Simulation summary

Ir2Si2Y (Cmme, no. 67), yttrium-site hafnium, 1 in 6 by PBEsol → substitutional energy 1.06 eV
AuCaLaSn (F-43m, no. 216), tin-site lead, 1 in 8 by PBEsol+D3 (remark: doubtful: it includes the strain energy of another functional's geometry) → substitutional energy 0.20 eV
Cu (C2/m), Fe substituting for Cu (site 1 of 2), 1 in 27 by PBEsol → substitutional energy 0.85 eV
KInCl3 (R3), Cd substituting for In (site 1 of 2), 1 in 8 by optB86b-vdW (remark: doubtful: it includes the strain energy of another functional's geometry) → substitutional energy 0.74 eV